DFT results

| formula | space group | case | functional | remark | result |
|---|---|---|---|---|---|
| LaYOs4 | F-43m | Sr-on-Y substitution (SrY), on 1 of 4 sublattice sites | r²SCAN | - | ΔE_sub 1.79 eV |
| CsRbNa2Zn2S4 | C2 | - | SOGGA | - | reciprocal of the direction-averaged inverse hole effective mass 0.773 m0; ΔE_mix vs. C2/c CsNaZnS2 and C2/c RbNaZnS2 2.074 meV per atom |
| TiAuAl | P-6m2 | (11-20) surface, 10.9 Å film | r²SCAN | - | mean NN distance 2.634 Å; slab thickness between the outermost nuclei 9.062 Å; closest atom–atom distance 2.472 Å |
| Ta2VO6 | P42/mnm | Ag-on-Ta substitution (Ag_Ta), on 1 of 8 sublattice sites | mBEEF | not the ground state | M_tot per cell 8 μB; largest local magnetic moment (spin contribution) 1.953 μB |
| thulium monoantimonide(001) | Fm-3m | 12.2-Å-thick slab | PBEsol | - | mean NN distance 3.058 Å; slab thickness between the outermost nuclei 9.418 Å; closest atom–atom distance 3.054 Å |
| Mg3Pb3P2TeO14 | P321 | Si-on-P substitution (SiP), on 1 of 4 sublattice sites | PBEsol | - | ΔE_sub 1.44 eV |
| RuNi4Al5 | C2/m | - | r²SCAN | - | mean atomic volume 12.1 A^3/atom |
| Ni2Zn2Ge | P-3m1 | (10-10) surface, 13.6 Å film | LDA | doubtful: it includes the strain energy of another functional's geometry | E_surf 1.97 J m⁻² |